Zn4P6N12S (space group No. 217) / DFT (r2SCAN) / powder SHG coefficient: 2.56 pm/V / maximum second-order NLO coefficient d for co-polarized fundamental and SH waves: 3.49 pm/V / refractive index n: 2.055 / Miller's delta: 0.076 pm/V